Within hybrid DFT (HSE06), an O vacancy with added H and F near the interface of nitrided SiO2 on the polar faces of 4H-SiC (nitrided a-SiO<sub>2</sub> on 4H-SiC(0001), Si face, interface 1, 0.9 Å into the SiO<sub>2</sub>) (remark: one site in one model; not checked against measurements) is found to have a passivation energy relative to free H and F atoms (positive for binding), charge state +2 unchanged of 8.94 eV, a passivation energy relative to free H and F atoms (positive for binding), charge state +1 unchanged of 7.80 eV, a passivation energy relative to free H and F atoms (positive for binding), charge state 0 unchanged of 8.21 eV, a binding energy (positive if bound) relative to a free H atom and a free F atom (Fermi level at the VBM of 4H-SiC) of 8.94 eV, a binding energy (positive if bound) relative to a free H atom and a free F atom (Fermi level at mid-gap of 4H-SiC) of 8.21 eV and a binding energy (positive if bound) relative to a free H atom and a free F atom (Fermi level at the CBM of 4H-SiC) of 8.21 eV.
Within DFT (r2SCAN), an O vacancy with added H and F near the interface of monoclinic HfO2(001) on amorphous SiO2 (at a depth of 0.2 Å in monoclinic HfO<sub>2</sub> from interface 1) (remark: one site in one model; the defect moves or rebonds away from this site; includes a wider rearrangement of the stack; not checked against measurements) is found to have a passivation energy relative to free H and F atoms (positive for binding), charge state +2 unchanged of 7.00 eV, a binding energy (positive if bound) relative to a free H atom and a free F atom (Fermi level at the VBM of monoclinic HfO2) of 7.00 eV and a binding energy (positive if bound) relative to a free H atom and a free F atom (Fermi level at mid-gap of monoclinic HfO2) of 7.00 eV.